NH2 adsorbed on (110)-oriented molybdenum after prior adsorption of 2.3 C₅H₅ groups per nm², slab area 1.75 × 10⁻¹⁴ cm² per cell; RPBE//rev-vdW-DF2 (remark: the same calculation in rev-vdW-DF2 missed its lab check on clean surfaces); formation energy (reference species: NH3(g), H2(g)): -0.45 eV
alpha-quartz silicon dioxide [P3221], Y dopant on a Si site; r²SCAN with HSE06 band edges + a polaron self-interaction correction (remark: a charge may not be stable; less sure for a partly filled d or f shell; the host's gap may be too narrow; the carriers probably lie mostly on the host's atoms; this method missed its lab check); acceptor level (-/0) above Ev: 2.81 eV; acceptor level (-/0) below Ec: 4.98 eV
InGaZnO4 [P2/m], Si on Ga's site next to a vacancy of Ga, Ga and Zn ordered in rows, charge -2, atom: Si with 4 O at 1.60 to 1.68 Å, part of the defect; HSE06 ΔSCF on r²SCAN geometries (remark: such values missed their lab check; the frozen core may make Si's shifts 10 to 20% too large); Si 2p core-level shift with respect to Si_Ga in the +1 charge state: -1.25 eV
elementary step CH2C(O)CHC(C)O* + * → CH2C(CH)O* + CCO* on Ru(0001); RPBE//rev-vdW-DF2 (remark: not checked against measurements); ΔE_rxn (species adsorbed separately): -0.25 eV
reaction Ir(MeCp)(cod)* → Ir(cyclo[C(CH2)CHCHCHCH])(cod)* + H* on Ir(111) precovered with 0.6 (MeCp) per nm², 1.61 nm² cell, cod: 1,5-cyclooctadiene; RPBE//rev-vdW-DF2 (remark: any barrier to entering the layer is left out); transition-state energy relative to the gas-phase reactant: 1.34 eV
SiMe3(OMe) adsorbed on bare α-Al2O3(0001), coverage 0.73 per nm², reacted: split into SiC3H9O (on Al and O) and CH3 (on Al), 1 Si-C bond opened; HSE06-D3//r²SCAN+rVV10 (remark: not checked against measurements; other products may be lower); reactive adsorption energy from the gas (negative if exothermic): -2.20 eV
clean m-HfO2(-111), surface Hf atom (bonded to 6 O, and to O of the adsorbate; 1.3 Å below the adsorbate-free surface's top heavy atom) beside intact adsorbed H2O, adsorption density 0.76 nm⁻²; HSE06 ΔSCF on r²SCAN+rVV10 geometries (remark: its lab check passed, but had no case like this; at best metastable, as a reacted form is lower; less sure for a transition metal in a compound); Hf 4f7/2 CLS relative to the substrate component: 0.11 eV
TiCl4 on OH-terminated 4H-SiC(0001), all top-layer Si dangling bonds capped by OH, coverage 1.02 × 10¹⁴ cm⁻², molecular state; r²SCAN+rVV10 (remark: an idealized termination); deformation energy of the substrate: 0.00 eV; energy cost of distorting the adsorbate from its free geometry to its adsorbed geometry: 0.00 eV; interaction energy of adsorbate and substrate frozen in their adsorbed geometries: -0.40 eV; dispersion component of the adsorption energy from the nonlocal correlation functional: -0.30 eV; adsorption ΔZPE: 0.01 eV; maximum harmonic frequency of the adsorbate: 503 1/cm
gaseous IrCp(C2Me2)(CO)⁺, doublet, cation of: (2-butyne)(carbonyl)(cyclopentadienyl)iridium; ωB97X-D3(BJ); Hirshfeld spin population on the 2-butyne ligand: 0.2; Hirshfeld spin population of the CO ligand: 0.07
amorphous oxide with a metal composition of In:Ga:Zn = 10:1:1, O atom (bonded to 3 In at 2.05 to 2.08 Å), quenched structure 4, no defects; LAK on r²SCAN geometries (remark: such values missed their lab check; a learned potential made the glass); nuclear quadrupole coupling constant C_Q of ¹⁷O: 4.57 MHz
amorphous oxide with a metal composition of In:Ga:Zn = 2:3:1, O atom (bonded to 2 Ga and 1 Zn; 3.09 Å from the defect) at an O vacancy (charge 0; the missing O was bonded to 1 In and 2 Ga; nearest metals Ga at 1.4 Å, Ga at 1.7 Å, In at 2.3 Å, Ga at 3.5 Å and Zn at 3.6 Å); LAK on r²SCAN geometries (remark: such values missed their lab check; a learned potential made the glass); nuclear quadrupole coupling constant C_Q of ¹⁷O: 6.12 MHz
gaseous WCl5(PMe3), name: pentachloro(trimethylphosphine)tungsten; r²SCAN-D4//ωB97X-D3(BJ) (remark: not checked against measurements); first vertical ionization energy: 7.58 eV; adiabatic IE: 7.46 eV; vertical electron affinity EA_v: 2.55 eV; electron affinity (adiabatic): 2.90 eV; vertical photodetachment energy of the anion: 3.06 eV
Si(111) whose top-layer Si atoms each carry one H, etch step (*Si)SiH2Cl + HF(g) → *SiH + SiH2ClF(g) (HF breaking the last Si-Si back bond), periodic surface cell, 1.15 nm² in area; rev-vdW-DF2//r²SCAN+rVV10 (remark: not checked against measurements); E_ads of the reactant prior to reaction (more negative = stronger binding): -0.23 eV; ΔEr from isolated reactants to desorbed products: -0.99 eV; reaction energy with products still adsorbed, relative to the separated reactants: -1.16 eV; product desorption energy: 0.17 eV
scandium-doped GaN, hexagonal BN-like polymorph with planarity enforced, 8.33% cation-site doping, zero stress, one Ga44Sc4N48 special quasirandom structure (SQS); r2SCAN (remark: the same calculation in HSE06 missed its lab check); calculated energy gap (counting any defect levels): 1.9 eV
Mg-doped antipolar orthorhombic Pbca HfO2 with 3.12% Mg on the cation sites and 1.56% charge-compensating O vacancies on the O sites, in-plane lattice fixed to the polar phase's (001) plane at +3% biaxial strain, most stable orientation of this phase, one Hf31MgO63 special quasirandom structure; HSE06 on r²SCAN+rVV10 geometries (remark: not checked against measurements); energy of the highest filled state with respect to the polar Pca2_1 film's, with the anions as the alignment reference: -0.01 eV; CBM position referenced to the CBM of the polar Pca21 film, using anion alignment: 0.23 eV
wurtzite Al0.67Sc0.33N(0001) film sandwiched between Ti-terminated TiN(111) electrodes under short-circuit conditions, 8 cation planes thick, ordered alloy with zigzag chains of the rarer cation, rock-salt TiN strained to fit the film, single domain, with 1/3 N added for each outermost cation at its top interface; r²SCAN+rVV10 (remark: not checked against measurements; the electrode is strained by up to 5.6%; an interface reacted; carriers spilled into the film in r2SCAN+rVV10, so barriers and fields reflect a pinned band edge, not the interface; such voltages were far off in lab checks, mostly with the wrong sign); built-in bias from the top-minus-bottom electron barrier difference at zero electric displacement: -0.54 V